Q: What does HSE06 ΔSCF on r²SCAN+rVV10 geometries give for a Mo atom (bonded to 6 F, and to O of the surface) of intact adsorbed MoF6 on HfO$_{2}$(001) (monoclinic, fluorinated, bridging F: 7.6 nm⁻²) (coverage 0.95 per nm²) (remark: not checked against measurements; one of several forms of this termination; the surface is metastable, as it has a lower form; partly dissociated, with a bond stretched by over 18%; at best metastable, as a reacted form is lower; less sure, as electrons probably drifted into a level that the hole pulls down; less sure for a transition metal in a compound)?
A: The core-level Mo 3d5/2 binding-energy shift (relative to Mo bonded to 6 F in gaseous MoF6) is -2.49 eV.